1. (001) orthorhombic CaGaAl2 surface [Pnma], t_film = 16.9 Å: DFT-r2SCAN mean nearest-neighbour distance 2.681 angstrom, geometric slab thickness excluding atomic radii 15.12 angstrom, minimum distance between any two atoms 2.504 angstrom
2. monoclinic W4SeS2Te5 [Cm]: r2SCAN+rVV10 electron effective mass m* 0.48 m0
3. tetragonal Ir2Rh9Pt [P4/mmm], palladium replacing platinum, 1 of 4 replaced: DFT-PBEsol DOS within ~0.4 eV of EF 1.287 states/eV per atom
4. Zr3Nb2CN4 [Cm]: DFT-r2SCAN cell length a 5.562 angstrom, lattice parameter b 3.210 angstrom, lattice parameter c 13.18 angstrom
5. (110) cubic ZrAg2In surface [Fm-3m], t_film = 7.1 Å: HISS (remark: doubtful: it includes the strain energy of another functional's geometry) γ_surf 1.3 J/m2
6. (110) tetragonal TaPd5Zn4 surface [P4/mmm], t_film = 8.0 Å: DFT-HSE06 calculated VBM–CBM gap 0.0 eV
7. orthorhombic Sr3CaS4 [Cmmm], phosphorus replacing sulfur (next to 1 Ca and 5 Sr), 1 of 16 replaced: DFT-HSE06 cell length a 8.484 angstrom, lattice parameter b 11.94 angstrom, lattice parameter c 4.198 angstrom, average nearest-neighbor distance at the 6-coordinate dopant site 3.029 angstrom, ΔV/V (per-atom volumes) 0.676 %
8. monoclinic La2SiGe [P2_1/m]: vdW-DF-C09 (remark: doubtful: it includes the strain energy of another functional's geometry) LaGe–LaSi mixing energy (Cmcm endmembers as reference) 8.601 meV atom⁻¹
9. orthorhombic Al4TiGeO10 [Amm2]: DFT-r2SCAN cell length a 9.561 angstrom, lattice parameter b 3.581 angstrom, lattice parameter c 9.345 angstrom
10. orthorhombic CaAuBi [Cmc2_1], cadmium replacing gold, 1 of 8 replaced: DFT-PBEsol DOS within ~0.4 eV of EF 0.325 states/eV per atom
11. tetragonal SrLa4 [I4/mmm]: DFT-r2SCAN volume 40 Å³/atom
12. AuSb [Fm-3m], (110) surface, 8.0 Å film: HSE12s (remark: doubtful) DOS within ~0.2 eV of EF 0.405 states/eV per atom
13. cubic LaYRu4 [F-43m], cobalt replacing ruthenium, 1 of 16 replaced: DFT-PBEsol DOS within ~0.4 eV of EF 1.353 states/eV per atom, spin polarization near the Fermi level -4.55 %
14. EuCoRuSi2 [I-4m2]: DFT-PBEsol Poisson's ratio νH in the Hill approximation 0.235, longitudinal wave speed cL in a polycrystal 5.577 km s⁻¹, polycrystalline shear wave velocity 3.284 km s⁻¹, elastic-constant Debye temperature TD 431.1 K
15. monoclinic CaSb2O4 [C2/m], 2D form, thickness 1 layer: r2SCAN+rVV10 harmonic mean of the directional hole effective masses 0.920 m0
16. In2TeSe [P-3m1], sheet, 1 layer: HSE06+D3 mean nearest-neighbour distance 2.739 angstrom, z_max − z_min of the atomic positions 5.406 angstrom, cell length a 4.173 angstrom